LAK ΔSCF on r²SCAN geometries gives a random atom in amorphous In-Zn-O with In:Zn = 1:2 (defect-free) (remark: not checked against measurements; a learned potential made the glass) a mean O 1s binding-energy shift of the 6 sites coordinated by 3 In and 1 Zn, referenced to the mean for O in the defect-free film of 0.01 eV, a mean O 1s binding-energy shift of the 19 sites coordinated by 1 In and 3 Zn, referenced to the mean for O in the defect-free film of 0.06 eV, an average O 1s chemical shift for oxygen bonded to 4 Zn (3 sites, relative to the mean oxygen binding energy in the defect-free film) of 0.33 eV, a mean Zn 2p core-level binding-energy shift over 14 sites (relative to the Zn mean in the defect-free film) of 0.11 eV, a Zn 2p binding energy minus its mean over Zn atoms in the defect-free film, lowest of 14 sites of -0.17 eV and a Zn 2p chemical shift with respect to the average Zn 2p binding energy in the defect-free film, highest of 14 sites of 0.64 eV.
HSE06 ΔSCF on r²SCAN+rVV10 geometries gives an O atom (bonded to H and C, and to Al of the surface; donating an H bond to F) of intact adsorbed acetic acid on AlN(0001) with 3/4 ML of F (1 ML = one per top-layer Al atom) (adsorbate coverage of 1.00 per nm²) (remark: not checked against measurements; the slab has an unscreened polarization field; a bond of the surface opens) an O 1s binding energy shift relative to O bonded to H and C in gas-phase AcOH of 1.25 eV.
r²SCAN ΔSCF gives an O atom (neighbours Ga at 1.84 Å (which has 4 O), Zn at 1.87 Å (3 O), Zn at 1.91 Å (4 O); 3.33 Å from the defect) at an O vacancy (charge 0; the missing O was bonded to 2 In and 1 Zn; nearest metals In at 1.9 Å, Zn at 2.3 Å, Zn at 2.6 Å, In at 2.7 Å and Zn at 3.2 Å) in In-Ga-Zn oxide (amorphous, 2:1:2 metal atomic ratio) (remark: not checked against measurements; a learned potential made the glass; it may ionize in a larger cell) an oxygen 1s core-level binding energy minus its mean value in the film without defects of -0.28 eV.
HSE06 ΔSCF on r²SCAN+rVV10 geometries predicts that an O atom (in C3H7AlO; bonded to C and Al, and to Hf of the surface) of the adsorbed product of the step O-H* + O-AlMe(OiPr)* → (O)2Al(OiPr)* + CH4 (earlier: AlMe2(OiPr) monomer binds at O-H and loses Me as CH4) on monoclinic HfO₂(-111) hydroxylated to 2.3 bridged and 2.3 terminal OH groups/nm² (adsorbate coverage of 0.76 per nm²) (remark: not checked against measurements; the product may have lower forms) has a ΔBE(O 1s) vs. O bonded to C and Al in AlMe2(OiPr)(g) of -0.08 eV.
r²SCAN ΔSCF gives the H interstitial complexed with a Ca dopant on an Al site in corundum (Al₂O₃) (charge 0, atom: O with 3 Al at 1.79 to 1.91 Å and 1 Ca at 2.07 Å, 2.1 Å from the defect) (remark: such values missed their lab check) an O 1s XPS chemical shift relative to the defect-free host of -0.75 eV, an O 1s initial-state CLS vs. defect-free bulk of -0.84 eV and a screening contribution to the O 1s binding-energy shift with respect to the pristine crystal of 0.09 eV.
r²SCAN ΔSCF on r²SCAN+rVV10 geometries gives an O atom (in C12H10Co2O6; bonded to C, and to Zr of the surface; O-C 1.15 Å, O-surface Zr 2.55 Å) of reacted dicobalt hexacarbonyl tert-butylacetylene (rearranged) on bare, unpassivated (-111) surface of the monoclinic polymorph of ZrO₂ (adsorbate coverage of 0.75 per nm²) (remark: not checked against measurements; other products may be lower; less sure, as electrons probably drifted into a level that the hole pulls down) a core-level O 1s binding-energy shift (relative to O bonded to C in gaseous CCTBA) of -0.18 eV and a final-state (screening) part of the O 1s shift (relative to O bonded to C in gaseous CCTBA) of -1.18 eV.
LAK ΔSCF on r²SCAN geometries gives an O atom (neighbours Ga at 1.89 Å (which has 6 O), In at 2.23 Å (6 O), In at 2.26 Å (6 O), In at 2.28 Å (4 O); 3.51 Å from the defect) at an O vacancy (charge 0; the missing O was bonded to 2 In and 2 Ga; nearest metals In at 1.7 Å, Ga at 1.7 Å, In at 2.1 Å, Ga at 2.9 Å and Ga at 3.6 Å) in amorphous In-Ga-O with In:Ga = 2:1 (remark: not checked against measurements; a learned potential made the glass; includes a lasting rearrangement of the glass) an oxygen 1s core-level binding energy minus its mean value in the film without defects of -0.49 eV.
r²SCAN ΔSCF on HSE06 geometries gives an O atom (bonded to 2 Si at 1.64 to 1.66 Å with an angle of 144°; 3.7 Å from the defect's centre; 0.4 Å into the Si from the interface) at a Si dangling bond (backed by three Si, a model of the Pb1 centre) with added S (charge +1; at the interface) in a stack of SiO₂ on (001) silicon (remark: atoms' shifts narrowly missed their lab check; one small model of the interface) an O 1s core-level shift relative to the same atom in the defect-free structure of 0.33 eV.